{"compound": "CaIrZnSi2", "space_group": "I-4m2", "method": "DFT (r2SCAN)", "principal component of the electric field gradient at the silicon site [×10²¹ V/m²]": -1.60}
{"compound": "La4Ir2Pt", "space_group": "I-42d", "method": "DFT (r2SCAN)", "Ir NQCC (absolute value) [MHz]": 608, "highest nuclear quadrupole resonance frequency of iridium [MHz]": 307, "principal component of the electric field gradient at the platinum site [×10²¹ V/m²]": -27.3, "Pt-site field-gradient asymmetry parameter": 0.00}
{"compound": "ScNi2Ir", "space_group": "P4/mmm", "system": "193Ir nuclear gamma resonance (NGR) spectrum", "method": "DFT (r2SCAN)", "Ir quadrupole splitting [mm/s]": -1.91, "principal component of the electric field gradient at the iridium site [×10²¹ V/m²]": -12.4, "Ir-site field-gradient asymmetry parameter": 0.00}
{"compound": "α-Y2Si2O7", "space_group": "P-1", "system": "electrons", "method": "HSE06 + SOC", "Seebeck coefficient (1e+21 cm⁻³ doping, 600 K) [μV/K]": -26}
{"compound": "Ta6W5Mn", "space_group": "Immm", "method": "DFT (r2SCAN)", "K/G": 2.28}
{"compound": "Rh(111) on top of AlPO4(10−12)", "method": "r²SCAN+rVV10", "interfacial distance [Å]": 2.04}
{"compound": "La6CuAg", "space_group": "I4/mmm", "method": "DFT (r2SCAN)", "atomization energy per atom [eV atom⁻¹]": 3.90, "electronic density of states at the Fermi level N(E_F) [per eV per atom]": 0.95, "band value of the electronic specific heat coefficient [mJ/(mol K²)]": 17.92, "volumetric mass density [g/cm^3]": 6.48}
{"compound": "HfRh2Ir", "space_group": "P4/mmm", "method": "DFT (r2SCAN)", "principal component of the electric field gradient at the iridium site [×10²¹ V/m²]": -7.70, "Ir-site field-gradient asymmetry parameter": 0.00, "Ir NQCC (absolute value) [MHz]": 152, "highest nuclear quadrupole resonance frequency of iridium [MHz]": 75.9}